Simulation summary

DFT (PBEsol) gives In_6 cluster on the clean distorted cubic TaN(100) surface (most favorable lying-down configuration) (remark: a soft, vacancy-free slab, unlike the real crystal) a shortest intracluster In–In distance of 3.07 angstrom, a nearest-neighbor distance to a surface N atom of 2.42 angstrom, a total Bader charge of the cluster of 0.47 e, a net Hirshfeld spin moment of the cluster of 0.0 Bohr magnetons and a cluster–substrate binding energy excluding the relaxation of the detached cluster (positive = bound) of 7.52 eV. r2SCAN meta-GGA gives a Zn atom (bonded to 4 O; 3.76 Å from the defect) at an O vacancy (charge 0; the missing O was bonded to 2 In, 1 Ga and 1 Zn; nearest metals Ga at 1.6 Å, In at 1.9 Å, Zn at 2.3 Å, In at 2.7 Å and Ga at 3.0 Å) in non-crystalline In–Ga–Zn oxide with [In]:[Ga]:[Zn] = 1:1:2 (remark: such values missed their lab check; a learned potential made the glass; includes a lasting rearrangement of the glass) a ⁶⁷Zn quadrupole coupling constant (C_Q) of -22.1 MHz and a quadrupole asymmetry parameter η of 0.55. RPBE + Boltzmann transport gives bcc tantalum metal a ρph(295 K) of 14.0 μΩ-cm and a ρph(373 K) of 17.8 μΩ-cm. HSE06 hybrid DFT gives an O vacancy (VO) in bromellite (beryllia) (net magnetization 1 μB (q = -3), 0 μB (q = -4), metastable geometry for q = -3) (remark: one charge is never the lowest (negative U); the same atoms are lower as another defect; an unsure charge correction) a transition level (3−/4−) above Ev of 8.67 eV and a transition level (3−/4−) below Ec of 0.89 eV.